First-principles data

formula, system, method, Mo-N bond length in the transition state (breaking bond) [Å], modulus of the imaginary harmonic frequency of the transition structure on a rigid slab [cm^-1], net charge on the adsorbate at the saddle point (Bader partitioning) [e], zero-point vibrational energy correction to the forward reaction barrier [eV]
N(CH₃)₂ elimination from Mo((CH₃)₃CN)2(N(CH₃)₂)2* to Mo((CH₃)₃CN)2(N(CH₃)₂)* + N(CH₃)₂* on Mo(110) with a CO precoverage of 9.1 per nm², surface cell area 1.75 nm², rev-vdW-DF2, 2.96, 25, 0.45, -0.02